Computed values

With r2SCAN, we obtain for ScRh₆SiP₃ [#174] a real dielectric function ε1(633 nm) of 7.3 and an imaginary part of the dielectric constant at a wavelength of 633 nm of 20.
With r2SCAN, we obtain for LaMg4In15 [P4/mmm] an average partial charge on lanthanum by Bader partitioning of 1.23 e, an average partial charge on magnesium by Bader partitioning of 1.45 e and an average partial charge on indium by Bader partitioning of -0.47 e.
With r2SCAN, we obtain for Y₂Sc₄Ge₃O₂ [#139] a real dielectric function ε1(633 nm) of 7.1 and an imaginary part of the dielectric constant at a wavelength of 633 nm of 13.
Calculations on Na₃CoO₄ [#42] with HSE06 yield a calculated bandgap of 2.18 eV.
Calculations on NaBaScCl₆ [#163] with r²SCAN+rVV10 yield a Sc–Cl nearest-neighbor distance of 2.49 Å, a Na–Cl nearest-neighbor distance of 2.74 Å and a Ba–Cl nearest-neighbor distance of 3.07 Å.
With r2SCAN, we obtain for V₆IrGa [#200] an imaginary part of the dielectric constant due to interband transitions at 3 eV of 18 and an imaginary part of the dielectric constant due to interband transitions at 5 eV of 12.
Calculations on InAl2C [P63/mmc] with r2SCAN yield an Al–C nearest-neighbor distance of 2.08 Å and an In–Al nearest-neighbor distance of 3.05 Å.
With r2SCAN, we obtain for CaScGa₃ [#63] a main component Vzz of the EFG tensor at Ca of 0.68 ×10²¹ V/m², a ηQ(Ca) of 0.75, an absolute value of the nuclear quadrupole coupling constant of calcium of 0.675 MHz, a highest-frequency Ca NQR line of 0.136 MHz, a main component Vzz of the EFG tensor at Sc of -1.68 ×10²¹ V/m² and a ηQ(Sc) of 0.13.
Calculations on Zr₆GaSn₂ [#189] with r2SCAN yield a main component Vzz of the EFG tensor at Ga of -4.64 ×10²¹ V/m², a ηQ(Ga) of 0.00, an absolute value of the nuclear quadrupole coupling constant of gallium of 19.2 MHz, a highest-frequency Ga NQR line of 9.60 MHz, a main component Vzz of the EFG tensor at Sn of 11.2 ×10²¹ V/m² and a ηQ(Sn) of 0.00.
Calculations on SrAu₄In₄ [#137] with r2SCAN yield a volume of 24.2 A^3/atom.
Calculations on Y(SeO₃)Cl [#62] with r²SCAN + spin-orbit coupling yield a VB spin splitting of 0.00 meV, a valence-band spin-splitting strength αv of 0.00 eV Å, a SOC-induced conduction-band spin splitting of 0.00 meV and a conduction-band spin-splitting coefficient α of 0.00 eV Å.
Calculations on C₉H₁₆O₅S [#4] with r2SCAN yield an Eg (r2SCAN, no SOC) of 5.31 eV.
With r²SCAN+rVV10, we obtain for CsRb₂Ge₂Cl₇ [#12] a formation energy per atom of -1.68 eV/atom.
Calculations on AgCuF₄ [#140] with r²SCAN+U yield a perceptual lightness L* of 34, a color coordinate a* of -16, a CIELAB b* of -6 and a C* (CIELAB color) of 17.
Calculations on TiTa₁₄Ru [#65] with r2SCAN yield a magnetisation μ0M of 0.043 T and a spin polarization at EF of 1 %.
With r2SCAN, we obtain for CaCu₂Si [#194] a compression modulus of 75 GPa.